{"compound": "LuTaO4 (lutetium tantalum oxide)", "space_group": "I41/a", "system": "(112) slab, O-terminated, with 2 O beneath", "method": "DFT-r2SCAN", "shift of the outer O atoms toward the vacuum, relative to the slab midplane [angstrom]": -0.10}
{"compound": "AlN (aluminum nitride)", "system": "Ge-on-Al substitution", "method": "DFT-r2SCAN", "metastable donor level (+1/0) above Ev [eV]": 4.56, "metastable acceptor level (0/−1) above Ev [eV]": 3.76}
{"compound": "Ba3Ho4O9 (barium holmium oxide)", "space_group": "R32", "system": "(0001) slab, Ho-terminated, with 3 O beneath, from the bulk band edges", "method": "DFT-HSE06", "remark": "4f levels left out", "EA [eV]": -2.0}
{"compound": "CuMg2GaSe4 (copper magnesium gallium selenide)", "space_group": "I-42m", "system": "Cu-on-Mg antisite", "method": "r2SCAN with HSE06 band edges", "remark": "further charges may be stable", "unpaired-spin count for q = 0": 1, "unpaired-spin count for q = -1": 0.00}
{"compound": "chalcopyrite As2MgSi", "system": "As self-interstitial, under the most favorable growth conditions for the defect", "method": "r2SCAN with HSE06 band edges", "E_f(q = +3, EF = E_VBM) [eV]": 1.76, "E_f(q = +2, EF = E_VBM) [eV]": 1.60, "E_f(q = +1, EF = E_VBM) [eV]": 1.81, "E_f(q = 0, EF = E_VBM) [eV]": 2.58, "E_f(q = -1, EF = E_VBM) [eV]": 3.56, "E_f(q = -2, EF = E_VBM) [eV]": 6.05}
{"compound": "tetragonal O2Zr", "system": "Ti in an interstitial position", "method": "DFT-HSE06", "remark": "further charges may be stable", "transition level (+4/+2) above Ev [eV]": 3.37, "transition level (+4/+2) below Ec [eV]": 2.34, "double donor level (+2/+1) above Ev [eV]": 4.12, "double donor level (+2/+1) below Ec [eV]": 1.60, "donor level (+1/0) above Ev [eV]": 4.40, "donor level (+1/0) below Ec [eV]": 1.32}
{"compound": "Lu3ScO6 (lutetium scandium oxide)", "space_group": "R-3", "system": "O vacancy, at (0.03, 0.21, 0.4), Wyckoff 18f", "method": "DD-RSH-CAM", "double acceptor level (−1/−2) above Ev [eV]": 7.17, "double acceptor level (−1/−2) below Ec [eV]": 0.15}
{"compound": "ordered ZnSe0.5S0.5", "space_group": "P-4m2", "system": "vanadium-on-Zn substitution", "method": "r2SCAN with HSE06 band edges", "free-to-bound emission linewidth at 300 K (hole capture in charge state 0) [eV]": 0.37}